| compound | space group | case | functional | remark | result |
|---|---|---|---|---|---|
| GeP3(10-11) | R-3m, #166 | 15.4 Å thin film | PBEsol | - | average nearest-neighbor distance ⟨d_NN⟩ 2.285 Å; vertical distance between the film's topmost and bottommost nuclei 12.76 Å; minimum nearest-neighbour distance 2.213 Å |
| Zn5Se3Te2 | Imm2 | (100) surface, 6.2 Å film | PET-MAD-S 1.6 (machine-learned potential) | - | specific surface energy 0.41 J/m^2 |
| Ga3Al3P5As | P3m1, #156 | neutral Ga vacancy (site 3 of 3), 36-atom supercell | WC | doubtful | net spin magnetisation per cell 0.000 μ_B; largest single-site spin moment (m_max) 0.000 μ_B |
| Pd12ZrGe2Si3 | P-6, #174 | - | r2SCAN+rVV10 | doubtful: it includes the strain energy of another functional's geometry | mixing energy relative to Pd4GeSi and Pd4ZrSi in the P-6 structure 0.661 meV per atom |
| ordered Sc0.5In0.5N(110) | P4/mmm, #123 | 4.6 Å thin film | HSE06 | - | ionization potential (IP) 4.14 eV |
| Li15Si4 | I-43d | As substituting for Si, 1 in 8 | PBEsol | - | a-axis lattice constant 10.58 Å; doped-site bond distance d_avg, averaged over the 12 nearest neighbours 2.760 Å; volume change per atom -0.130 % |
| Sr4Bi2O | I4/mmm, #139 | - | PBEsol | doubtful: it includes the strain energy of another functional's geometry | enthalpy of formation -1.64 eV/atom |
| Pd3Zn(0001) | P6_3/mmc, #194 | 9.0 Å thin film | PBEsol | doubtful: it includes the strain energy of another functional's geometry | specific surface energy 1.54 J/m^2 |